Calculated properties

With DFT-r2SCAN, we obtain for the orthorhombic Mg5Sn2 (1 1 0) surface (#72) (13.1 Å film) a near-Fermi-level density of states (DOS, window half-width ≈ 0.2 eV) of 0.307 states/eV per atom.
With DFT-HSE06, we obtain for the tetragonal GeLaPd2Sb (1 1 0) surface (#129) (8.9 Å film) a near-Fermi-level density of states (DOS, window half-width ≈ 0.2 eV) of 0.443 states/eV per atom.
With BEEF-vdW, we obtain for La3In2Ga2 (C2/m) a near-Fermi-level density of states (DOS, window half-width ≈ 0.2 eV) of 0.861 states/eV per atom.
With DFT (LDA), we obtain for the orthorhombic Cu2GeTe3 (0 1 0) surface (#44) (12.6 Å film) a near-Fermi-level density of states (DOS, window half-width ≈ 0.2 eV) of 0.211 states/eV per atom.
Calculations on the tetragonal Ba2La4O2Sb3 (1 0 1) surface (#139) (9.7 Å film) with DFT-HSE06 yield a near-Fermi-level density of states (DOS, window half-width ≈ 0.2 eV) of 0.520 states/eV per atom.
With r2SCAN+rVV10, we obtain for tetragonal AgMnZn (#129) a near-Fermi-level density of states (DOS, window half-width ≈ 0.2 eV) of 0.533 states/eV per atom.
With DFT-r2SCAN, we obtain for the (10-11) surface of ScInO (R-3m) (11.8 Å film) (remark: doubtful) a near-Fermi-level density of states (DOS, window half-width ≈ 0.2 eV) of 0.248 states/eV per atom.
With BEEF-vdW, we obtain for the monoclinic Sc7Y3 (0 1 0) surface (#12) (9.4 Å film) a near-Fermi-level density of states (DOS, window half-width ≈ 0.2 eV) of 2.571 states/eV per atom.
Calculations on orthorhombic Ag3W5 (#71) with rev-vdW-DF2 yield a near-Fermi-level density of states (DOS, window half-width ≈ 0.2 eV) of 0.668 states/eV per atom.
With BLYP+SOC, we obtain for orthorhombic Co2Mg3Y2 (#65) a near-Fermi-level density of states (DOS, window half-width ≈ 0.2 eV) of 0.697 states/eV per atom.
Calculations on the hexagonal GaMgSc (10-10) surface (#189) (12.0 Å film) with DFT-r2SCAN yield a near-Fermi-level density of states (DOS, window half-width ≈ 0.2 eV) of 0.619 states/eV per atom.
With r2SCAN+SOC, we obtain for the rhombohedral Ba2CuPt (11-20) surface (#160) (4.4 Å film) a near-Fermi-level density of states (DOS, window half-width ≈ 0.2 eV) of 0.887 states/eV per atom.